## amorphous In-Zn oxide (In:Zn = 1:1), O atom (bonded to 2 In and 2 Zn; 3.59 Å from the defect) at interstitial H (charge +1; as a hydroxyl; nearest metals Zn at 2.5 Å, In at 2.6 Å, In at 2.6 Å, In at 2.7 Å and In at 3.1 Å)
r²SCAN results
remark: not checked against measurements; a learned potential made the glass; includes a lasting rearrangement of the glass; without the cell's charged background, about 0.2 eV higher per unit of positive charge; with the core hole its sign may differ
O 1s XPS binding energy shift (initial-state approximation) referenced to the mean of all O sites in the defect-free film: -0.09 eV
initial-state ΔBE(O 1s) vs. the same atom without the defect: 0.46 eV

## wurtzite ZnO (space group P63mc), Na on Zn's site, charge -1, C3v symmetry, atom: the defect's Na, with 4 O as neighbours
HSE06 at r2SCAN's lattice results
Einstein frequency along the stiffest axis (all other atoms fixed): 290 cm⁻¹

## pristine GaN(10-10), ordered monolayer of the thiol C6H6S (R-SH → RS* + H*, R = phenyl, H* on a surface anion), packing density 2.43 molecules/nm², 2 per supercell
BEEF-vdW on rev-vdW-DF2 geometries results
remark: this kind of calculation missed its lab check; such changes were mostly too negative
coating-induced work function change Δφ from the vacuum level shift under flat-band conditions: -0.60 eV

## dimerized Ge(100)-(2×1) with one terminal Ge-H bond per dimer atom, etch step H(g) → H (on the site's neighbour Ge), with the surface's Ge-Ge parted (the first reaction of H• near the Ge-Ge back bond of (*Ge)2GeH2; once the site has reacted with 1 H2), 1.28 nm² surface cell
r2SCAN+rVV10 results
remark: its k-points omit Γ, so the gap may be too wide
calculated thin-slab bandgap (before the etch step, surface states included): 1.48 eV
calculated post-reaction thin-slab bandgap (products adsorbed, surface states included): 0.60 eV

## a-SiO2 (4.1 F/nm²), band of the Si-F stretch of F bonded to Si (4 modes per cell), cell area 1.5 nm²
rev-vdW-DF2 results
remark: such values missed their lab check in r2SCAN+rVV10; one small patch, and a learned potential made the glass
mean harmonic wavenumber weighted by IR intensity: 923 cm⁻¹

## W diffusion along the Σ3 (111)[1-10] symmetric tilt grain boundary in fcc Rh
RPBE results
remark: the same calculation in r2SCAN missed its lab check
E_seg relative to the most stable bulk Rh site (negative = bound): -0.05 eV

## ordered Hf0.5Zr0.5O2 (space group Pc, #7), nearest-neighbor W_{Hf}–Mg_{Hf} pair, polar orthorhombic phase, Hf and Zr in alternate (001) planes, charge -1, spin 1/2, about C1 symmetry, nucleus: O with 1 W at 1.95 Å, 1 Zr at 2.21 Å and 1 Hf at 2.24 Å, 1.95 Å from the atom with the most spin
r2SCAN on HSE06 geometries results
¹⁷O C_Q: 3.64 MHz
N↑ − N↓ in the atom's Voronoi cell: 0.061 electrons

## monoclinic zirconia (space group P21/c, #14), Mg_{Zr}, net spin moment: 0 μB for charge 0, 1 μB for charge -1
HISS results
remark: a lower electronic state was found; one charge is never the lowest (negative U); one vibration describes it poorly; such values missed their lab check
dimensionless Huang–Rhys coupling constant S for the defect relaxing in charge state 0 from its charge -1 geometry: 37
effective harmonic phonon energy of the q = 0 potential energy curve in the 0/-1 configuration coordinate diagram: 100 meV
effective harmonic phonon energy of the q = -1 potential energy curve in the 0/-1 configuration coordinate diagram: 39 meV

## amorphous In-Ga oxide (In:Ga = 3:1), Ga atom (bonded to 5 O; to 6 O without the defect; 2.13 Å from the defect) at an O vacancy (charge 0; the missing O was bonded to 2 In and 1 Ga; nearest metals In at 1.9 Å, In at 2.1 Å, Ga at 2.1 Å, In at 3.4 Å and In at 3.5 Å)
LAK on r2SCAN geometries results
remark: such values missed their lab check; a learned potential made the glass; it may ionize in a larger cell
⁷¹Ga C_Q: -22.2 MHz

## SiO2 on 4H-SiC(11-20), Si vacancy (charge -2; spin moment 2 μB; 3.8 Å into the 4H-SiC from the interface; nearest its centre are C at 2.0 Å, C at 2.1 Å and C at 2.1 Å) in a stack
PBEsol on HSE06 geometries results
remark: atoms' shifts narrowly missed their lab check; one small model of the interface
initial-state contribution to the defect-induced C 1s binding-energy shift of an atom 2.0 Å from the defect's center: -1.59 eV
defect-induced chemical shift of the carbon 1s binding energy (initial state, one atom, 3rd highest value among 3 environments at 2.1 Å from the defect centre): -2.17 eV
defect-induced chemical shift of the carbon 1s binding energy (initial state, one atom, 2nd highest value among 3 environments at 2.1 Å from the defect centre): -0.87 eV
initial-state contribution to the defect-induced C 1s binding-energy shift ΔE_B of an individual atom 2.1 Å from the defect center (algebraically largest of 3 distinct shifts at that distance): -0.78 eV
initial-state Si 2p shift from the defect for the 3rd highest-valued of 3 atom sorts at 3.0 Å from the defect's centre, averaged over 2 atoms: -1.19 eV
defect-induced chemical shift of the silicon 2p binding energy (initial state, one atom, 2nd highest value among 3 environments at 3.0 Å from the defect centre): -0.98 eV

## pristine β-Ga2O3(010), surface O atom (bonded to 2 Ga, and to Zn of the adsorbate; 0.1 Å below the adsorbate-free surface's top heavy atom) beside reacted ZnEt2 (split into C2H5Zn (on Ga and O) and C2H5 (on Ga)), areal coverage of 0.73 per square nanometer
PBEsol ΔSCF on r2SCAN+rVV10 geometries results
remark: its lab check passed, but had no case like this; the surface is metastable, as it has a lower form; other products may be lower
E_B(O 1s) (adsorbate-free surface E_vac = 0, calibrated to one experimental line): 536.58 eV
O 1s BE shift from the substrate signal: 0.15 eV

## the reaction 5 TiF4(g) + 24 SiH2Cl2(g) → Ti5Si3(s) + 5 SiF4(g) + 16 SiHCl3(g) + 16 H2(g)
optB88-vdW//rev-vdW-DF2 results
remark: this method missed its lab check, putting depositions too far uphill
reaction energy (electronic): -3.60 eV
ΔG_rxn (200 °C, each gas at 1 bar): -6.15 eV
ΔG_rxn (300 °C, each gas at 1 bar): -6.57 eV
ΔG_rxn (400 °C, each gas at 1 bar): -7.05 eV

## 4H-silicon carbide, Pd_{Si}, 4H polytype, charge 0, spin 1, on the hexagonal site of Si, about Cs symmetry, nucleus: C with 3 Si at 1.85 Å and 1 Pd at 2.08 Å, 2.08 Å from the atom with the most spin
PBEsol on HSE06 geometries results
remark: the ground state is unsure
isotropic HFCC for ¹³C: 15.3 MHz
dipolar part of the ¹³C hyperfine interaction, (A∥ − A_iso)/2: 12.4 MHz
N↑ − N↓ in the atom's Voronoi cell: 0.294 electrons

## F-terminated m-HfO2(-111) (18.3 F nm⁻²), ligand transfer F* + AlCl2(CH3) → Cl* + AlFCl(CH3), which hands Cl to a top Hf atom (originally bonded to 5 F and 3 O), 1.31 nm² surface cell
rev-vdW-DF2//r2SCAN+rVV10 results
remark: not checked against measurements; other bonds change too; the starting site has a lower form; the surface is metastable, as it has a lower form
ΔE_rxn from the most strongly bound state found to the separated products: 1.75 eV

## corundum (alumina), nearest-neighbor Y_{Al}–C_{O} pair, charge +1, spin 1/2, about C1 symmetry, nucleus: Al with 5 O at 1.86 to 1.99 Å and 1 C at 2.10 Å, 2.1 Å from the atom with the most spin
PBEsol on HSE06 geometries results
remark: a lower, rearranged state exists; the isotropic part lacks core polarization
isotropic hyperfine parameter a for ²⁷Al: 39.1 MHz
b(²⁷Al) = (A_∥ − A_iso)/2: 6.29 MHz

## a free-standing (111) film of 6 cation layers cut from polar orthorhombic (Pca21) Hf0.5Zr0.5O2, polar axis c, Hf and Zr in alternate planes, with 1 × (OH⁻ added on the positive face and H⁺ added on the negative face), doped with 1 Si for Hf per 45 Å² cell, dopants in the outermost cation layer at the polarization's negative face
r2SCAN on r2SCAN+rVV10 geometries results
remark: not checked against measurements; includes a lasting rearrangement of the host; sensitive to the arrangement of H
doping-induced shift of the vacuum level at the positive polar face relative to that at the negative polar face: -0.90 eV